Computed values

With WC, we obtain for monoclinic Sn2InAg7 (space group C2/m) (remark: doubtful: it includes the strain energy of another functional's geometry) a formation energy referenced to the C2/m phases of Ag7Sn3 and Ag7In3 of 2.831 meV per atom.